Simulation summary

According to r²SCAN+SOC, monoclinic Au1 Cu1 Ga2 Se1 Te3 in Cm has a mixing enthalpy with respect to I-42m AuCuGa2Te4 and I-42m AuCuGa2Se4 of 10.26 meV/atom.